* Be2SiO4 (beryllium orthosilicate) in I-42m: r2SCAN meta-GGA ΔEf -2.90 eV per atom [experimental value: Be2SiO4 (R-3): formation enthalpy -2145.6 kJ/mol (298 K)]
* AgCu3O2 in R-3m, temperature: 900, bands: hse06, carriers: holes, doping: 19: strained cells' stresses (r²SCAN+U) longitudinal elastic modulus (AMSET input) 102 GPa